Computed values

[r²SCAN] CaRhPdSn2 (P4/nmm): mean Bader charge (Ca) = 1.46 e, mean Bader charge (Rh) = -0.79 e, mean Bader charge (Pd) = -1.06 e, mean Bader charge (Sn) = 0.20 e